When a Rh dopant on a Nb site (RhNb) in L12 NbRu3 (space group Pm-3m, no. 221) (1 out of 8) is calculated with BEEF-vdW (remark: doubtful: it includes the strain energy of another functional's geometry), the substitution energy is 1.28 eV.
We ran optPBE-vdW on B substituting for Zn (site 3 of 5) in CdZn5S3Se3 (space group Cm) (1 in 15) (remark: doubtful: it includes the strain energy of another functional's geometry) and found that its substitution energy is 3.20 eV.